DFT results

- amorphous SiO<sub>2</sub> bearing 4.1 OH per nm², with adsorbed GeH<sub>4</sub>, non-dissociative adsorption, θ = 0.69 nm⁻²: r2SCAN+rVV10 (remark: one small patch, and a learned potential made the glass; the surface is metastable, as it has a lower form) substrate deformation energy E<sub>def</sub>,sub 0.00 eV, adsorbate strain energy (distortion/interaction analysis) 0.00 eV, interaction energy of the strained adsorbate and surface in the distortion/interaction analysis -0.33 eV, ΔE<sub>c</sub>,nl on adsorption (nonlocal dispersion term) -0.19 eV, ΔZPE_ads 0.04 eV, top harmonic vibrational wavenumber of the adsorbate 2180 cm^-1
- Si(100)-(2×1) with one NH<sub>2</sub> and one H on each dimer (NH<sub>2</sub> all on the same side of the row) and adsorbed NF<sub>3</sub>, non-dissociative adsorption, θ = 0.85 nm⁻²: r2SCAN+rVV10 (remark: at best metastable, as a reacted form is lower in r2SCAN+rVV10) substrate deformation energy E<sub>def</sub>,sub 0.00 eV, adsorbate strain energy (distortion/interaction analysis) 0.00 eV, interaction energy of the strained adsorbate and surface in the distortion/interaction analysis -0.18 eV, ΔE<sub>c</sub>,nl on adsorption (nonlocal dispersion term) -0.12 eV, ΔZPE_ads 0.01 eV, top harmonic vibrational wavenumber of the adsorbate 1032 cm^-1